HSE06 hybrid DFT predicts that RbAgSe (#129) has a calculated band gap of 1.38 eV.

HSE06@PBE predicts that WSTe (R3m) (at 1 GPa) has a calculated smallest direct gap of 1.982 eV.

HSE06 hybrid DFT predicts that CuAgCdSnS4 (#82) has a hole mass (harmonic mean over directions) of 0.392 m_e and an energy of mixing from Cu2CdSnS4 and Ag2CdSnS4 in the I-42m structure of 1.551 meV/atom.

r2SCAN meta-GGA gives NiCuAs (#129) a density of 8.230 g/cm³, a mean distance to the nearest neighbour of 2.410 Å, a lattice constant a of 3.739 Å, a lattice constant c of 5.690 Å and a mean distance from the Cu site to its 10 nearest neighbours of 2.658 Å.

HSE06 hybrid DFT gives LuTaC2 (R-3m) a lowest optical phonon at the zone centre (negative if imaginary) of 113.2 cm⁻¹.

r2SCAN meta-GGA gives AgYGaSn (#47) a density of states within about 0.2 eV of the Fermi level of 0.336 states/eV per atom, a mean Fermi velocity of 8.348 10⁵ m/s, a Drude plasma energy (mean over directions) of 5.770 eV and a resistivity times mean free path, ρλ (mean over directions) of 14.12 10⁻¹⁶ Ω m².

r²SCAN+D3(BJ) gives Sr2H2BrI (P4mm) a formation energy of -1.63 eV/atom.

DFT (PBEsol) gives InGa3Al2Sb6 (#8) a volume of 29.7 Å³/atom.